Calculated properties

33R-carborundum, +3% [11-20] uniaxial strain, lateral dimensions fixed by DFT (PBEsol) (remark: doubtful: the result may have an error that comes from the set-up or the analysis) → electron effective mass 0.45 m0 [measured: unstrained SiC (α, wurtzite, P63mc): electron mass = 0.6 m_e]
SnBiSbS4 [R3m] by rSCAN → electron effective mass 0.26 m0
silicon dioxide [Imma], (100) biaxial strain, ε = -0.8% by DFT (PBE) → electron effective mass 0.62 m0 [measured: SiO2 (amorphous): electron mass = 0.5 m_e (film, tunnelling effective mass, thermally grown thin oxide, Fowler-Nordheim tunnelling)]
2H-aluminium nitride, -2% uniaxial deformation along [0001] by GLLB-SC → electron effective mass 0.32 m0
BaSrZr2O6 [Fm-3m], using the BaSrTi2O6 cell parameters by r2SCAN meta-GGA → electron effective mass 0.45 m0
CaSnPbCl6 [P312], (0001) biaxial strain, ε = +1.2% by DFT (PBE) → electron effective mass 0.65 m0
Cs2RbAsBr6 [Fm-3m], +1% biaxial strain in the (001) plane by r2SCAN meta-GGA → electron effective mass 0.54 m0
Sc5Ga2N7 [R-3m] by PW91 → electron effective mass 0.39 m0